α-quartz SiO2(0001) with 9.7 geminal silanols per nm², after adding 2.8 HCl per nm², one impact of a neutral 50 eV Ar atom, incident along the normal, on a line that passes 1.88 Å from Cl 2.1 Å above the top and 0.48 Å from H 0.6 Å above the top, slab at 0 K, at the moment of the greatest force on the projectile by r²SCAN molecular dynamics (remark: one trajectory, not a mean) => total force on the impinging particle 35.5 eV/Å, projectile–nearest O distance 1.50 angstrom
monoclinic hafnium(IV) oxide (P2_1/c), nearest-neighbor Y(Hf)–N(O) pair, charge -1, spin 1/2, on the O site with 4 Hf at a mean 2.20 Å, about C1 symmetry, nucleus: Hf with 6 O at 2.04 to 2.30 Å and 1 N at 2.15 Å, 2.15 Å from the atom with the most spin by hybrid DFT (HSE06) (remark: this charge is never the stable one; the isotropic part lacks core polarization) => isotropic component of the ¹⁷⁷Hf hyperfine tensor -16.8 MHz, dipolar ¹⁷⁷Hf hyperfine coupling constant T (A∥ = a_iso + 2T) 0.91 MHz